Computed values

At the PBE level, tetragonal AgCuGa [#107] shows an average DOS within approximately ±0.2 eV of the Fermi level of 0.254 states/eV per atom and a mean Fermi speed of 11.02 10⁵ m/s.
At the PBE level, VNCl [Cmmm] (at 4 GPa) shows a volume of 13.4 Å^3/atom.
At the LDA level, rhombohedral GaInSe<sub>2</sub> [#160] (-1.6% biaxial strain in the (0001) plane) shows a calculated E<sub>g</sub>^dir of 0.607 eV.
According to rev-vdW-DF2, Li2GeWSe6 [R3] (remark: doubtful: it includes the strain energy of another functional's geometry) has a ΔH<sub>f</sub> of -0.43 eV/atom.
At the r2SCAN level, cubic FLi [#225] shows a ΔH<sub>f</sub> of -3.23 eV/atom. As measured, FLi (Fm-3m) has a formation enthalpy of -146 kcal/mol (rock salt).
According to PBE+D3, monoclinic Al<sub>4</sub>BGaN<sub>6</sub> [#8] (at 9 GPa) has an electron effective mass m* of 0.38 m₀.
According to PBE, rhombohedral AlCr<sub>2</sub>O<sub>6</sub>V [#146] (-1% biaxial strain in the (0001) plane) (remark: not the ground state) has a strain perpendicular to the (0001) plane of 0.898 %.
According to rigid-ion Morse (force field), triclinic GeO<sub>8</sub>Si<sub>2</sub>Sn [#1] (-0.5% biaxial strain in the (001) plane) has a volume of 16.4 Å^3/atom.
At the PBE level, Pd2GeSi [P4/mmm] (at 8 GPa) shows an average DOS within approximately ±0.2 eV of the Fermi level of 0.456 states/eV per atom and a mean Fermi speed of 7.094 10⁵ m/s.
At the HSE06@PBE level, orthorhombic F<sub>2</sub>HP [#19] (at 6 GPa) shows a calculated E<sub>g</sub>^dir of 3.245 eV.
At the LDA level, tetragonal HfO<sub>6</sub>Pb<sub>2</sub>Ti [#99] shows a calculated E<sub>gap</sub> of 1.54 eV.
At the PBE level, tetragonal AlLu<sub>2</sub>O<sub>6</sub>Sc [#123] shows a calculated E<sub>g</sub>^dir of 2.958 eV.